DFT results

## BaSrAuSb (space group F-43m)
DFT (r2SCAN) results
effective mass of electrons: 0.18 m₀

## gallium niobate (space group No. 82)
mBEEF results
effective mass of electrons: 0.79 m₀

## PbAs$_{2}$Te$_{4}$ (space group No. 166)
DFT (r2SCAN) results
effective mass of electrons: 0.12 m₀

## ordered Sr$_{0.5}$Ca$_{0.5}$S (space group No. 166)
GLLB-SC results
effective mass of electrons: 0.45 m₀

## ordered Mg$_{0.75}$Zn$_{0.25}$Se (space group No. 166)
BEEF-vdW results
effective mass of electrons: 0.27 m₀

## ZnHg3S4 (space group R3m)
DFT (r2SCAN) results
remark: doubtful: the gap is so narrow that the bands may be inverted
effective mass of electrons: 0.03 m₀

## RbKTl2Cu4Te4 (space group C2/m)
DFT (r2SCAN) results
remark: doubtful
effective mass of electrons: 0.40 m₀

## ordered Ba$_{0.25}$Ca$_{0.75}$Te (space group No. 221)
DFT (r2SCAN) results
effective mass of electrons: 0.37 m₀

## BaSr$_{3}$Mg$_{2}$P$_{4}$ (space group No. 8)
DFT-LDA results
effective mass of electrons: 0.42 m₀

## ZnGa$_{2}$Se$_{2}$ (space group No. 166)
DFT (PBEsol) results
effective mass of electrons: 0.23 m₀

## CdAl$_{4}$Sb$_{4}$Te (space group No. 160)
DFT-LDA results
remark: doubtful
effective mass of electrons: 0.32 m₀

## BaAl$_{2}$Se$_{4}$ (space group No. 97)
DFT (PBEsol) results
effective mass of electrons: 0.36 m₀

## RbInO$_{2}$ (space group No. 160)
mTASK results
effective mass of electrons: 0.38 m₀

## Cs$_{2}$AsF$_{5}$ (space group No. 107)
SCAN+rVV10 results
effective mass of electrons: 1.56 m₀

## Sr$_{2}$MgO$_{2}$ClBr (space group No. 107)
DFT (PBEsol) results
remark: doubtful
effective mass of electrons: 0.51 m₀

## Si$_{3}$H$_{12}$GaN (space group No. 160)
rVV10 results
effective mass of electrons: 1.02 m₀

## calcium perrhenate (space group No. 164)
r2SCAN+rVV10 results
effective mass of electrons: 1.82 m₀

## Ba$_{4}$P$_{2}$IBr (space group No. 10)
DFT (r2SCAN) results
remark: doubtful
effective mass of electrons: 0.48 m₀

## CsK$_{2}$In$_{2}$I$_{5}$ (space group No. 12)
DFT (PBEsol) results
effective mass of electrons: 0.54 m₀

## CdTiWO$_{6}$ (space group No. 149)
r2SCAN+rVV10 results
effective mass of electrons: 1.39 m₀

## Zn$_{2}$BiSbO$_{6}$ (space group No. 148)
DFT (r2SCAN) results
effective mass of electrons: 0.35 m₀

## FrCsAgScCl$_{6}$ (space group No. 216)
DFT (PBEsol) results
remark: doubtful
effective mass of electrons: 6.26 m₀

## RbNaTe (space group P4/nmm)
EV93 results
effective mass of electrons: 0.27 m₀

## RbLiZnO$_{2}$ (space group No. 12)
AK13 results
effective mass of electrons: 0.51 m₀

## Ag$_{2}$Ga$_{2}$STe$_{3}$ (space group No. 5)
mTASK results
effective mass of electrons: 0.14 m₀

## H$_{5}$NCl$_{2}$ (space group No. 44)
rVV10 results
effective mass of electrons: 0.45 m₀

## LiYTe$_{2}$ (space group No. 141)
WC results
effective mass of electrons: 0.31 m₀

## Pb$_{2}$CdSSe$_{2}$ (space group No. 164)
DFT-LDA results
remark: doubtful
effective mass of electrons: 0.12 m₀

## CsMg$_{2}$Cl$_{5}$ (space group No. 5)
hybrid DFT (HSE06) results
effective mass of electrons: 0.45 m₀

## BaCa3S4 (space group P4/mmm)
DFT (r2SCAN) results
effective mass of electrons: 0.45 m₀

## CsScSe$_{2}$ (space group No. 15)
DFT (PBEsol) results
effective mass of electrons: 1.45 m₀

## LaAuOSe (space group No. 129)
MS1 results
effective mass of electrons: 0.23 m₀